DFT results

Crystal	Symmetry	Functional	Remark	ΔEf [eV per atom]
Hf2Zr6SiCN4	C2	PBEsol	-	-1.25
Ca3Cu7MgZn	R-3m	r2SCAN+rVV10	doubtful: it includes the strain energy of another functional's geometry	-0.09
LaHO2	P21/m	r2SCAN	-	-2.83
Lu2Sn2O7 (lutetium stannate)	Fd-3m	PBEsol	-	-2.64
Al2B5N7	C2	vdW-DF-cx	doubtful: it includes the strain energy of another functional's geometry	-1.20
NbRu4CuAl4	Amm2	HSE06	doubtful: it includes the strain energy of another functional's geometry	-0.78
CdZn5Se4Te2	P31m	WC	doubtful: it includes the strain energy of another functional's geometry	-0.56
Sc2Cu2Zn3	C2/m	HSE06	doubtful: it includes the strain energy of another functional's geometry	-0.29